Task: estimate the PBE0-D3(BJ) result for the gas-phase reaction MgClBr → MgCl + Br.
Answer: Mg-Br bond distance to the departing ligand in the reactant complex 2.312 Å, total bond order to the leaving ligand (Wiberg-Mayer analysis) 0.44, inverse compliance constant of the breaking bond 179 N/m, Q_Bader(L), L = leaving ligand, reactant geometry -0.83 e and electronic dissociation energy to unrelaxed fragments 406 kJ/mol